formula  symmetry  system  theory  remark  result  observed
beta-SiC  -  -  HSE06@PBE  -  theoretical widest gap near the Fermi level 2.260 eV; theoretical gap between filled and empty levels 2.260 eV  band gap = 2.2 eV (3C, bulk)
Ni3Al5  C2/m  Cd substituting for Al (next to 7 Al and 5 Ni), 1 in 20  PBE  -  density of states within about 0.4 eV of the Fermi level 0.414 states/eV per atom  -
CuO  #131  nitrogen atom occupying an oxygen lattice site, 1 out of 16  PBEsol  -  lattice constant a 2.895 Å; lattice constant c 5.093 Å; mean distance from the doped site to its 4 nearest neighbours 1.889 Å; change in volume per atom -0.345 %  -
CoNiAl2  #123  -  PBEsol  -  density of states within about 0.4 eV of the Fermi level 0.553 states/eV per atom; spin polarisation near the Fermi level 0.82 %; shear modulus (Hill average) 71.89 GPa; Young's modulus (Hill average) 190.0 GPa; energy of mixing from CoAl and NiAl in the Pm-3m structure 20.14 meV/atom; Poisson's ratio (Hill average) 0.322  -
antiferrodistortive SrTiO3(100) surface  -  d_slab = 8.2 Å  PBEsol  doubtful: the cells may differ in a second way, such as a distortion that only some of them made, so their differences needn't come from the stated change  electron affinity 3.75 eV  SrTiO3 (Pm-3m): electron affinity = 3.9 eV
W3Mo2  I4/mmm  -  PBEsol  -  density of states within about 0.2 eV of the Fermi level 0.507 states/eV per atom  -
ordered Ge0.5Si0.5O2  #65  tantalum atom occupying a germanium lattice site, 1 out of 4  AM05  -  net spin moment of the cell 0.969 μB; largest spin moment on one atom 0.632 μB  -
RuNiSi4  P4/mmm  (101) surface, 9.6 Å film  PBE  -  surface energy 1.16 J/m2  -
SrSnO3  #74  neutral strontium vacancy, 30-site supercell  PBEsol  -  net spin moment of the cell 1.928 μB; largest spin moment on one atom 0.171 μB  -
cotunnite SrF2(001) surface  -  d_slab = 7.4 Å  PET-MAD-S 1.6 (machine-learned potential)  -  surface energy 0.62 J/m2  SrF2 (fluorite, Fm-3m): surface energy = 0.42 J/m² (controlled cleavage)
Si2CGe  #156  phosphorus atom occupying a germanium lattice site, 1 out of 9  PBE  doubtful: it includes the strain energy of another functional's geometry  substitution energy -0.75 eV  -
LiCuBi2O6  R32  -  PBE  -  density of states within about 0.4 eV of the Fermi level 0.335 states/eV per atom; energy of mixing from LiBiO3 and CuBiO3 in the R-3c structure -3.770 meV/atom  -
TaNbC(11-20) surface  #156  d_slab = 6.3 Å  PBE  -  density of states within about 0.2 eV of the Fermi level 0.945 states/eV per atom  -
6H-ZnS  #186  neutral native zinc interstitial, 36-site supercell  PBEsol  -  theoretical widest gap near the Fermi level 1.225 eV; theoretical gap between filled and empty levels 0.680 eV  undoped ZnS (6H, P63mc): band gap = 3.84 eV
ordered Ge0.75Si0.25(010) surface  #44  slab thickness 6.5 Å, H-passivated  r²SCAN  -  distance between the film's outermost nuclei other than H 4.008 Å; shortest distance between two atoms other than H 2.365 Å  -
In3NPAs  #156  neutral arsenic-on-phosphorus antisite (site 1 of 2), 36-site supercell  PBEsol  -  theoretical gap between filled and empty levels 0.000 eV  -
InSb  -  (110) thin film, ~9 Å thick, outermost Sb replaced by As  PBE+D3  -  ionization energy 4.73 eV  -
ZnSiN2(11-20) surface  #160  d_slab = 6.2 Å  PBE  -  surface energy 1.01 J/m2  -
alpha-Ga4GeO8  #12  tin atom occupying a gallium lattice site (6-fold site), 1 out of 8  PET-OMAD-S (machine-learned potential)  -  substitution energy 1.76 eV  -
Ca2NH(10-10) surface  #164  d_slab = 12.0 Å  vdW-DF-C09  -  surface energy 1.16 J/m2  -
In2Ga2SSe3  P3m1  -  PET-OMat-S+D3(BJ) (machine-learned potential)  -  bulk modulus 30 GPa  -
La4CrWO12  Amm2  -  r²SCAN  doubtful: it includes the strain energy of another functional's geometry  energy of mixing from La2CrO6 and La2WO6 in the I-42m structure 6.494 meV/atom  -
A15 Ti3Au  -  -  r²SCAN  -  lattice constant a 5.088 Å  a = 5.096 Å (A15, X-ray diffraction)
In2GaAl2As5(010) surface  #8  d_slab = 8.4 Å  PBE  -  theoretical band gap 1.22 eV  -